First-principles data

RPBE run on hcp Co (P6_3/mmc), substitutional Zr (remark: this method missed its lab check) finished: Ω_rel = 10.0 Å³, strain derivative of the formation energy under tensile biaxial strain in the (001) plane = -158 meV/%, dE_f/dε (uniaxial stress ∥ [100], tensile ε > 0) = -45 meV/%
r²SCAN run on monoclinic ZrO2 (P2_1/c), substitutional Re on the Zr site, in its lowest form at each charge (remark: not checked against measurements) finished: Ω_rel for q = +1 with E_F at the valence-band maximum = -6.5 Å³, trace of the relaxation volume tensor for q = +1, E_F at the CBM = -6.4 Å³
r²SCAN run on Si-I, Cr in an interstitial position, in its lowest form at each charge finished: Ω_rel for q = +1 with E_F at the valence-band maximum = 7.7 Å³, trace of the relaxation volume tensor for q = +1, E_F at the CBM = 4.8 Å³, gradient of formation energy against tensile biaxial strain, (001) plane, charge +1, p-type limit (E_F at VBM) = -59 meV/%, linear coefficient of E_f(ε) for uniaxial stress in the [110] direction, ε > 0 in tension, charge state +1, ε_F at the VBM = -28 meV/%
r²SCAN run on rock-salt MgO, substitutional Tc on the Mg site, in its lowest form at each charge (remark: not checked against measurements) finished: Ω_rel for q = +2 with E_F at the valence-band maximum = 5.7 Å³, trace of the relaxation volume tensor for q = +2, E_F at the CBM = 25.3 Å³
HSE06 run on 4H-SiC, substitutional F on the C site adjacent to substitutional B on the C site, in its lowest form at each charge (remark: not checked against measurements) finished: Ω_rel for q = +2 with E_F at the valence-band maximum = 9.2 Å³, trace of the relaxation volume tensor for q = +2, E_F at the CBM = 9.9 Å³, gradient of formation energy against tensile biaxial strain, (001) plane, charge +2, p-type limit (E_F at VBM) = -349 meV/%, minimum ∂E_form/∂ε over orientations, uniaxial tension along [100] with lateral relaxation, charge state +2, Fermi level at E_v = -143 meV/%, upper limit over orientations of the formation energy vs. tensile strain slope, uniaxial stress along [100], charge +2, Fermi energy at the valence band edge = -128 meV/%
HSE06 run on zinc-blende AlAs (F-43m), As-site vacancy, in its lowest form at each charge (remark: not checked against measurements) finished: Ω_rel for q = +3 with E_F at the valence-band maximum = 19.7 Å³, trace of the relaxation volume tensor for q = +3, E_F at the CBM = 9.4 Å³, gradient of formation energy against tensile biaxial strain, (001) plane, charge +3, p-type limit (E_F at VBM) = -97 meV/%, linear coefficient of E_f(ε) for uniaxial stress in the [110] direction, ε > 0 in tension, charge state +3, ε_F at the VBM = -48 meV/%
r²SCAN run on bixbyite In2O3 (Ia-3), interstitial La, in the lowest form on its migration path (remark: not checked against measurements) finished: Ω_rel for q = +3 with E_F at the valence-band maximum = 22.5 Å³, trace of the relaxation volume tensor for q = +3, E_F at the CBM = 38.7 Å³
r²SCAN run on Al (Fm-3m), substitutional Ge finished: Ω_rel (supercell size: 216 sites) = 2.1 Å³, separation between the defect atom and its nearest Al neighbour = 2.84 Å
PBEsol run on w-AlN, Cr in an interstitial position, in the lowest form on its migration path (remark: a rival form or path lies close; not checked against measurements) finished: Ω_rel for q = +3 with E_F at the valence-band maximum = 10.3 Å³, trace of the relaxation volume tensor for q = +3, E_F at the CBM = 30.1 Å³
r²SCAN run on β-Ga2O3, Ga-site vacancy, in its lowest form at each charge (remark: not checked against measurements) finished: Ω_rel for q = -3 with E_F at the valence-band maximum = 4.1 Å³, trace of the relaxation volume tensor for q = -3, E_F at the CBM = -17.5 Å³, gradient of formation energy against tensile biaxial strain, (001) plane, charge -3, p-type limit (E_F at VBM) = 17 meV/%, linear coefficient of E_f(ε) for uniaxial stress in the [100] direction, ε > 0 in tension, charge state -3, ε_F at the VBM = -83 meV/%
r²SCAN run on beta-Si3N4, substitutional B on the Si site adjacent to substitutional B on the Si site, in its lowest form at each charge (remark: not checked against measurements) finished: Ω_rel for q = -1 with E_F at the valence-band maximum = -13.2 Å³, trace of the relaxation volume tensor for q = -1, E_F at the CBM = -15.5 Å³
PBEsol run on B2 AlNi, substitutional Hf on the Al site (remark: not checked against measurements) finished: Ω_rel = 8.8 Å³, strain derivative of the formation energy under tensile biaxial strain in the (001) plane = -66 meV/%, dE_f/dε (uniaxial stress ∥ [100], tensile ε > 0) = -20 meV/%
r²SCAN (VASP) run on Ge (P6_3/mmc), Ge-site Se substitution at the I3 (T2) fault lying in the (0001) plane, charge 0 finished: V_rel (far from the fault) = 10.0 Å³
r²SCAN run on alpha-Al2O3 (R-3c), interstitial Mo, in its lowest form at each charge (remark: not checked against measurements) finished: Ω_rel for q = +2 with E_F at the valence-band maximum = 20.1 Å³, trace of the relaxation volume tensor for q = +2, E_F at the CBM = 36.0 Å³
PBEsol run on hexagonal close-packed Ru, substitutional P (remark: this method missed its lab check) finished: Ω_rel = -1.4 Å³, strain derivative of the formation energy under tensile biaxial strain in the (001) plane = 48 meV/%, dE_f/dε (uniaxial stress ∥ [100], tensile ε > 0) = 18 meV/%
r²SCAN run on wurtzite GaN (P63mc), Mg on Ga's site next to O on N's site, in its lowest form at each charge (remark: not checked against measurements) finished: defect relaxation volume for q = 0 = 2.4 Å³, dE_f/dε for biaxial strain in the (001) plane, tension positive, q = 0 = -59 meV/%, rate of change of the formation energy with uniaxial-stress tensile strain along [100], q = 0, lowest value over orientations = -20 meV/%, strain derivative of the defect formation energy for uniaxial stress along [100] (tensile strain positive), charge state 0, maximum over defect orientations = -19 meV/%
r²SCAN run on HfSi (Pnma), Hf interstitial, having pushed one Si off its site finished: Ω_rel (supercell size: 192 sites) = 33.0 Å³, separation between the defect atom and its nearest Si neighbour = 2.44 Å, Bader charge of the Hf defect atom = 0.69 e
r²SCAN run on Ir (Fm-3m), substitutional Hf finished: Ω_rel (supercell size: 216 sites) = 4.9 Å³, separation between the defect atom and its nearest Ir neighbour = 2.74 Å, Bader charge of the Hf defect atom = 1.85 e
r²SCAN run on Al3Ru2 (I4/mmm), O_{i} diffusion, at the highest saddle for diffusion within the (001) plane, O next to 4 Al and 2 Ru (remark: rough, from a coarse k-mesh) finished: Ω_rel = 7.7 Å³
PBEsol run on C54 TiSi2 (Fddd), Si-site vacancy adjacent to substitutional P on the Si site, in the lowest form on its migration path (remark: a rival form or path lies close; not checked against measurements) finished: Ω_rel = -3.3 Å³
r²SCAN run on HfO2 (Pca2_1), Mo in an interstitial position, in the lowest form on its migration path (remark: a rival form or path lies close; not checked against measurements) finished: Ω_rel for q = +2 with E_F at the valence-band maximum = 15.6 Å³, trace of the relaxation volume tensor for q = +2, E_F at the CBM = 19.1 Å³
RPBE run on Pt (Fm-3m), Co on Pt's site (remark: the same calculation in PBEsol missed its lab check) finished: Ω_rel = -3.3 Å³, strain derivative of the formation energy under tensile biaxial strain in the (111) plane = 35 meV/%, dE_f/dε (uniaxial stress ∥ [100], tensile ε > 0) = 8 meV/%
HSE06 run on hexagonal La2O3 (P-3m1), La-site vacancy adjacent to substitutional F on the O site, in its lowest form at each charge (remark: an unsure charge correction; not checked against measurements) finished: Ω_rel for q = -4 with E_F at the valence-band maximum = 15.1 Å³, trace of the relaxation volume tensor for q = -4, E_F at the CBM = 11.7 Å³
DD-r²SCAN run on BN (F-43m), C on B's site next to interstitial H, in its lowest form at each charge (remark: not checked against measurements) finished: Ω_rel for q = -2 with E_F at the valence-band maximum = 10.8 Å³, trace of the relaxation volume tensor for q = -2, E_F at the CBM = 9.5 Å³, lower bound over defect orientations of the formation energy change per unit tensile biaxial strain in the (001) plane, charge -2, Fermi level at VBM = -550 meV/%, (dE_f/dε_∥)_max over orientations, (001) biaxial strain, tension positive, q = -2, E_F = E_VBM = -199 meV/%, minimum ∂E_form/∂ε over orientations, uniaxial tension along [110] with lateral relaxation, charge state -2, Fermi level at E_v = -340 meV/%, upper limit over orientations of the formation energy vs. tensile strain slope, uniaxial stress along [110], charge -2, Fermi energy at the valence band edge = 23 meV/%
r²SCAN run on CoSi2 (Fm-3m), Cu on Co's site finished: Ω_rel (supercell size: 192 sites) = 3.3 Å³, separation between the defect atom and its nearest Si neighbour = 2.38 Å, Bader charge of the Cu defect atom = -0.86 e
r²SCAN run on TaC (Fm-3m), F in an interstitial position, most stable site, F takes a site of C and pushes that atom out, F next to 6 Ta and 4 C, host C displaced off the lattice sites (remark: rough, from a coarse k-mesh) finished: Ω_rel = 12.7 Å³
r²SCAN run on InGaZnO4 (P2/m), N on O's site next to N on O's site, with its cations ordered, in its lowest form at each charge (remark: the pair may not be bound; not checked against measurements) finished: Ω_rel for q = -2 with E_F at the valence-band maximum = 1.5 Å³, trace of the relaxation volume tensor for q = -2, E_F at the CBM = -4.8 Å³, gradient of formation energy against tensile biaxial strain, (001) plane, charge -2, p-type limit (E_F at VBM) = -138 meV/%, linear coefficient of E_f(ε) for uniaxial stress in the [100] direction, ε > 0 in tension, charge state -2, ε_F at the VBM = -38 meV/%
r²SCAN run on rock-salt TiC, substitutional Ni on the Ti site (remark: not checked against measurements) finished: Ω_rel = -2.9 Å³, strain derivative of the formation energy under tensile biaxial strain in the (001) plane = 73 meV/%, dE_f/dε (uniaxial stress ∥ [100], tensile ε > 0) = 29 meV/%
HSEsol run on cuprite Cu2O, H in an interstitial position adjacent to substitutional Cl on the O site, in its lowest form at each charge (remark: not checked against measurements) finished: Ω_rel for q = -1 with E_F at the valence-band maximum = -1.5 Å³, trace of the relaxation volume tensor for q = -1, E_F at the CBM = -5.2 Å³
r²SCAN run on α-quartz GeO2, H in an interstitial position adjacent to an O-site vacancy, in its lowest form at each charge (remark: not checked against measurements) finished: Ω_rel for q = +1 with E_F at the valence-band maximum = -10.0 Å³, trace of the relaxation volume tensor for q = +1, E_F at the CBM = -3.3 Å³, gradient of formation energy against tensile biaxial strain, (001) plane, charge +1, p-type limit (E_F at VBM) = 45 meV/%, minimum ∂E_form/∂ε over orientations, uniaxial tension along [100] with lateral relaxation, charge state +1, Fermi level at E_v = -2 meV/%, upper limit over orientations of the formation energy vs. tensile strain slope, uniaxial stress along [100], charge +1, Fermi energy at the valence band edge = 27 meV/%
DD-r²SCAN run on cubic diamond (C), substitutional Mg adjacent to substitutional B, in its lowest form at each charge finished: Ω_rel for q = -1 with E_F at the valence-band maximum = 11.2 Å³, trace of the relaxation volume tensor for q = -1, E_F at the CBM = 10.3 Å³, gradient of formation energy against tensile biaxial strain, (001) plane, charge -1, p-type limit (E_F at VBM) = -586 meV/%, minimum ∂E_form/∂ε over orientations, uniaxial tension along [110] with lateral relaxation, charge state -1, Fermi level at E_v = -336 meV/%, upper limit over orientations of the formation energy vs. tensile strain slope, uniaxial stress along [110], charge -1, Fermi energy at the valence band edge = -244 meV/%
r²SCAN run on IrO2 (P4_2/mnm), F_{i} diffusion, at the highest saddle for diffusion along [001], F next to 4 Ir and 5 O (remark: rough, from a coarse k-mesh) finished: Ω_rel = 2.0 Å³